| Compound | Symmetry | Case | Theory | DOS within ~0.2 eV of EF [states/eV per atom] |
|---|---|---|---|---|
| Sn3SiGe4 | Cm | -1.5% uniaxial strain along [001] | vdW-DF3-opt2 | 0.104 |